Calculated properties

Crystal & Symmetry & Case & Theory & Remark & Result \\
\hline
NiSi & Pnma & V on Ni's site, rich limits set by the pure elements or spontaneous vacancies, ignoring other compounds & PBEsol on r2SCAN geometries & not checked against measurements & dissolution energy of V from bulk V (Ni-rich) 1.36 eV; dissolution energy of V from bulk V (Si-rich) 0.17 eV \\
bare (10-10)-oriented GaN surface & - & ordered monolayer of the thiol C4H10S (R-SH → RS* + H*, R = butyl, H* on a surface anion), 2-molecule cell, 4.06 molecules/nm² & rev-vdW-DF2 & this kind of calculation missed its lab check & adlayer thickness from the outermost atom of the uncoated surface to that of the adsorbates, disregarding hydrogen 5.6 angstrom \\
bare Ru(0001) surface & - & N atom (bonded to 2 C and Hf) of intact adsorbed Hf(NEt2)4, surface concentration Γ = 0.63 nm⁻² & r2SCAN ΔSCF on r2SCAN+rVV10 geometries & not checked against measurements & initial-state part of the N 1s shift (relative to N bonded to 2 C and Hf in gaseous Hf(NEt2)4, after adding the adsorbate-free surface's work function) 1.82 eV \\
unpassivated (110) face of rutile-structured SnO2 & - & ordered monolayer of the phosphonic acid C4H11O3P (R-PO(OH)2 → RPO3H* + H*, R = butyl, H* on a surface anion), 2-molecule cell, 4.66 molecules/nm² & r2SCAN+rVV10 on rev-vdW-DF2 geometries & this kind of calculation missed its lab check; sensitive to the slab's thickness; such changes were mostly too negative; not every molecule is bonded to the surface; protons moved, so the layer isn't quite the equation's product & coating-induced vacuum level shift without band bending -2.22 eV \\
tetragonal PbTiO3 (001) (space group P4mm) grown on SrO-terminated SrRuO3(001) and capped by SrO-terminated SrVO3(001), in short circuit & - & 17 cation planes thick, ending in TiO2, cubic perovskite SrRuO3 and cubic perovskite SrVO3 strained to fit the film, abrupt single-domain model, polarized away from the top interface & spin-polarized r2SCAN+rVV10 on geometries relaxed without spin & the same calculation in HSE06 missed its lab check; carriers spilled into the film in r2SCAN+rVV10, so barriers and fields reflect a pinned band edge, not the interface & n-type Schottky barrier with polarisation pointing away from the interface 1.03 eV; electron barrier height for polarization directed toward the interface -0.31 eV; hole SBH at the interface on the tail side of the polarization vector 0.92 eV; Φ_p (P pointing toward the interface) 2.26 eV \\
In-Ga-Zn oxide (amorphous, 10:1:1 metal atomic ratio) & - & In atom (bonded to 5 O; 3.49 Å from the defect) at interstitial H (charge -1; as H on metal; nearest metals In at 1.7 Å, Zn at 2.2 Å, Ga at 3.0 Å, In at 3.1 Å and In at 3.5 Å) & HSE06 on r2SCAN geometries & such values missed their lab check, which had only other elements; a learned potential made the glass; usually not the lowest form at this charge; includes a lasting rearrangement of the glass & ¹¹⁵In NMR quadrupolar coupling parameter C_Q -314 MHz \\
bilayer of BiTeCl (Cl-Bi-Te from the bottom) on BiTeCl (Te-Bi-Cl from the bottom) in AbC AbC stacking & - & sites labeled bottom to top, uppercase for anions and lowercase for cations & rev-vdW-DF2 & not checked against measurements & valence band maximum with respect to the top-surface vacuum level -5.998 eV \\
excess oxygen atom in a-W2C & - & avg. over cells, w/o tunneling & PBEsol + harmonic transition-state theory on rescaled r2SCAN geometries and vibrations & not checked against measurements; an unconverged hop may be higher; a most stable site has a host atom moved to another place, and a lower one may have been missed; for H in metallic glasses such barriers are mostly above the measured ones; a learned potential made the glass; may be off by several orders of magnitude & decadic logarithm of the 25 °C diffusion constant in m²/s -53.5; decadic logarithm of the 100 °C diffusion constant in m²/s -44.1; decadic logarithm of the 400 °C diffusion constant in m²/s -27.4 \\
Si-Si ring-bond scission of SiH2-SiH2 in cyclic SiH2(SiH2)5 by F⁻ in water (a-Si cluster model) & - & plus 3 explicit H2O, etchant conc. 1 M, proceeding associatively & PBE0-D3(BJ)/SMD//B3LYP-D4 & this method missed its lab check; the change with temperature is unreliable & log10 of the Eyring rate constant per bond (s⁻¹) at 80 °C and 1 M etchant -3.7 \\
diffusion of the pair of substitutional S and a vacancy on Si sites in bulk CoSi2 & - & - & RPBE & the same calculation in r2SCAN missed its lab check & energy barrier for migration 1.73 eV \\
hexagonal pentatitanium trisilicide (Ti5Si3) & P6_3/mcm, #193 & point defect Sb(Ti), most stable of the symmetry-inequivalent sites & r²SCAN & not checked against measurements & solution energy of Sb relative to bulk Sb and bulk Ti 2.90 eV \\
VN & P-6m2 & Sn on N's site, rich limits set by the pure elements or spontaneous vacancies, ignoring other compounds & optB86b-vdW on r2SCAN geometries & not checked against measurements & dissolution energy of Sn from bulk Sn (V-rich) 9.76 eV; dissolution energy of Sn from bulk Sn (N-rich) 12.50 eV \\
reaction Al(CH3CH(CH2)CH3)Cl2* → Al(CH3CH(CH2)CH3)Cl* + Cl* on Al/Cu-terminated η2-CuAl(001) (axes b < c < a) & - & - & RPBE//rev-vdW-DF2 & - & intrinsic activation energy of the surface step, from the adsorbed reactant 0.65 eV; apparent activation barrier, referenced to the gas-phase reactant -0.47 eV \\
fluorinated cubic bixbyite Y2O3(111) (initial bridging F density 3.1 nm⁻²) at an adsorbed HF coverage of 2.1 nm⁻² & - & 1.94 nm^2 surface supercell & r2SCAN+rVV10 & from a provisional projection & mean H-O ICOHP for added H bonded to 1 O -9.39 eV; mean ICOBI per H–O bond, added H with 1 O neighbours 0.83 \\
cubic aluminum antimonide (AlSb) & F-43m, #216 & interstitial Na atom at an intrinsic stacking fault (ISF) on (111), charge state +1, relative to its most stable bulk site on the lower-energy side of the polar fault & PBEsol on rescaled r2SCAN geometries (VASP) & not checked against measurements; uncertain by about 0.005 eV from the potential step across the fault & relative defect energy ΔE at a site with 3 aluminum and 3 antimony neighbours, 1.7 Å from the fault mid-plane on the cation-face side -0.298 eV \\
InGaZnO4 & P2/m & Ga on Zn's site next to Zn on Ga's site, with its cations ordered, net spin 1 μB at charge +1 and 0 μB at charge 0, in a metastable form at charge +1 & HSE & from an extrapolated curve; such barriers missed their lab check, and real ones can be far lower & Marcus electron-capture barrier, q = +1 1.10 eV; classical hole capture barrier at charge 0 from the configuration coordinate diagram 0.12 eV; nonradiative hole capture barrier in the Marcus approximation, charge state 0 before capture 0.15 eV \\
OH-terminated bixbyite In2O3(111) with a bridging OH density of 3.4 nm⁻² & - & surface In atom (bonded to 5 O, and to N of the adsorbate; 1.6 Å below the adsorbate-free surface's top heavy atom) beside the adsorbed product of the step O-H* + SiH(NMe2)3 → O-SiH(NMe2)2* + HNMe2, surface concentration Γ = 0.56 nm⁻² & HSE06 ΔSCF on r2SCAN+rVV10 geometries & its lab check passed, but had no case like this; the product may have lower forms & In 3d5/2 chemical shift referenced to the substrate's own In 3d5/2 line 0.27 eV \\
periodic bulk crystal of SnF4 & I4/mmm & etch reaction SnF4(s) + 4 CH3COOH(g) → Sn(CH3COO)4(g) + 4 HF(g) & r2SCAN+rVV10 & - & overall reaction energy per atom removed 1.42 eV \\
BF_ads → B_ads + F_ads on the (111) surface of platinum & - & - & r2SCAN+rVV10//rev-vdW-DF2 & not checked against measurements & ΔE_rxn (species adsorbed separately) 2.63 eV \\
gallium zinc oxide (amorphous, 1 Ga per 2 Zn) & - & Zn atom (bonded to 4 O; 2.44 Å from the defect) at an O vacancy (charge +2; the missing O was bonded to 1 Ga and 3 Zn; nearest metals Zn at 2.3 Å, Zn at 2.4 Å, Zn at 2.7 Å, Ga at 3.0 Å and Ga at 3.5 Å) & HSE06 on r2SCAN geometries & such values missed their lab check; a learned potential made the glass & C_Q(⁶⁷Zn) 32.3 MHz \\
fully oxygen-covered TiN(111), with the O adatoms extending the N sublattice and a third of them carrying H & - & Zn atom (in C2H5Zn; bonded to C, and to 3 O of the surface) of the adsorbed product of the step O-H* + ZnEt2 → O-ZnEt* + C2H6, surface concentration Γ = 1.08 nm⁻² & RPBE ΔSCF on r2SCAN+rVV10 geometries & its lab check passed, but had no case like this; an idealized termination; its calibration, in a metal, may not carry over; the product may have lower forms & Zn 2p3/2 binding energy (referenced to the Fermi level, calibrated to one measured line) 1022.26 eV \\
indium gallium oxide (amorphous, 1 In per 1 Ga) & - & O atom (bonded to 2 In and 2 Ga; 2.79 Å from the defect) at an O vacancy with one H 3.2 Å away (charge -1; as H on metal; the missing O was bonded to 1 In and 2 Ga; the metals nearest to the vacant site are In at 1.7 Å, Ga at 1.7 Å, Ga at 2.2 Å, Ga at 2.6 Å and Ga at 3.5 Å) & r²SCAN & such values missed their lab check; a learned potential made the glass; metals trap two of the electrons, and in HSE06 such forms are almost never as stable as charge +1; includes a lasting rearrangement of the glass & electric quadrupole coupling constant C_Q of the O-17 nucleus -2.72 MHz; EFG asymmetry parameter η 0.23 \\
non-polar orthorhombic (Pbcn) HfO2 with Nd on 6.25% of the cation sites and compensating vacancies on 1.56% of the O sites & - & clamped to the polar phase's (111) plane at +2% biaxial strain, in its own lowest orientation, one quasi-random Hf30Nd2O63 cell & r²SCAN & not checked against measurements & shortest pseudocubic lattice parameter 5.053 angstrom; median of the three pseudocubic lattice parameters 5.230 angstrom; largest of the three pseudocubic cell lengths 5.537 angstrom \\
Ag substituted for Al at the (211) twin boundary of θ-phase CuAl2 & - & areal solute density 1/0.74 nm⁻² & GGA-PBEsol & not checked against measurements & impurity segregation energy at the most favourable site with respect to a substitutional lattice site in bulk CuAl2 (negative = exothermic) -0.36 eV \\